Computed values

Within r2SCAN+U, Cu3CrF12 (P21/m) is found to have a net spin moment of 0.0 Bohr magnetons per atom.
RbAgGe2S5 (P2221) was studied in r2SCAN+rVV10, where its net spin moment equals 0.0 Bohr magnetons per atom.
Within r2SCAN, LiAgF5 (P4/n) is found to have a net spin moment of 0.0 Bohr magnetons per atom.
Within r2SCAN+rVV10, Mn2NCl (Pna21) is found to have a net spin moment of 0.0 Bohr magnetons per atom.
Ti2Co3Sn (P-3m1) was studied in r2SCAN, where its net spin moment equals 0.5 Bohr magnetons per atom.
Ni3Re4O12 (Im-3) was studied in PBE, where its net spin moment equals 0.0 Bohr magnetons per atom.
La2RhI2 (R-3m) was studied in r2SCAN+D3, where its net spin moment equals 0.0 Bohr magnetons per atom.
Ba3Lu2W2O12 (P-4m2) was studied in r2SCAN, where its net spin moment equals 0.0 Bohr magnetons per atom.